compound	theory	remark	result
Fe53Ta18Co10Si19 metallic glass (at.%)	DFT (r2SCAN)	a learned potential made the glass	gravimetric density 9.501 g cm⁻³; ⟨CN⟩ 12.4; average bond length 2.638 angstrom; formation energy relative to the pure elements -0.0724 eV per atom
a-La2O3–SiO2–HfO2–Ta2O5 (45.5 mol% La2O3, 29.9 mol% SiO2, 20.9 mol% HfO2, 3.7 mol% Ta2O5)	r2SCAN+rVV10	a learned potential made the glass	gravimetric density 6.205 g cm⁻³; Young's modulus of elasticity 89.2 GPa; cation coordination number (mean) 6.22; average bond length 2.304 angstrom; formation energy relative to the pure elements -3.60 eV per atom